DFT results

Q: What does r²SCAN give for ordered Cs1.5K0.5LiP [Pm, No. 6] (remark: doubtful)?
A: The harmonic mean of the directional hole effective masses is 1.966 m_0.

Task: estimate the GGA-PBEsol result for K4Au4Se2TeS [Imm2].
Answer: harmonic mean of the directional hole effective masses 0.696 m_0

Task: estimate the HLE17 result for CaZn2O3 [Immm, No. 71] (remark: doubtful).
Answer: harmonic mean of the directional hole effective masses 1.362 m_0

Q: What does EV93 give for YInNb2O8 [P2, No. 3]?
A: The harmonic mean of the directional hole effective masses is 2.010 m_0.